Computed values

[GGA-PBEsol] rhombohedral CHf2Sn (R3m), neutral hafnium monovacancy (site 2 of 2), 28 atoms per supercell: mean density of states in a window of roughly ±0.4 eV centred on E_F = 0.335 states/eV per atom